Crystal	Space group	Theory	Remark	Result
P63/mmc Tb(10-11) on Fm-3m NaH(100)	-	r2SCAN+rVV10	this method failed a lab check: work of separation	work of separation (WoS) 0.931 J/m2
PbS (100) (Fm-3m) on PbZrO3 (001) (Pbam)	-	r2SCAN+rVV10	-	work of separation (WoS) 1.27 J/m2; shortest interatomic distance across the interface 2.62 angstrom; interfacial dipole energy 0.287 eV
Ir(111) on CaF2(111) (fluorite structure)	-	r2SCAN+rVV10	this method failed a lab check: a work of adhesion's change between two substrates	interfacial cleavage energy 0.540 J/m2; work of adhesion Wad (at most 2γ_metal) 0.543 J/m2; wetting angle 144 °
NbAs (101) (I4_1md) on SiSe2 (010) (Ibam)	-	r2SCAN+rVV10	-	shortest interatomic distance across the interface 2.58 angstrom; interfacial dipole energy -0.199 eV
FeB (110) (Pnma) on InGaAs2 (100) (P-4m2) [zincblende (110)]	-	r2SCAN+rVV10	-	shortest interatomic distance across the interface 2.06 angstrom
BaBiO3 (111) (C2/m) on CsGeI3 (11-20) (R3m)	-	r2SCAN+rVV10	-	work of separation (WoS) 0.724 J/m2; shortest interatomic distance across the interface 1.81 angstrom; interfacial dipole energy -1.28 eV
Y3CrC3	Cmcm	PBEsol	-	cell volume per atom 15.7 Å^3/atom
ZnRh2O4 (100) (Fd-3m) covered by IrO2 (110) (P4_2/mnm)	-	r2SCAN+rVV10 with HSE06 band edges	this method failed a lab check: a barrier's change between two metals on one substrate	Schottky barrier Φn 1.72 eV; Schottky barrier Φp 1.21 eV